Computed values

When gallium occupying an arsenic lattice site near the interface of Al2O3 on As-terminated GaAs(001) (3.4 Å into the GaAs from interface 2, the lower As-terminated (001) face of GaAs against Al2O3, at a site bonded to 4 Ga) is calculated with r2SCAN meta-GGA (remark: one site in one model; the same calculation in HSE06 missed its lab check), the transition level above valence band of GaAs (-1/-2) is 0.59 eV.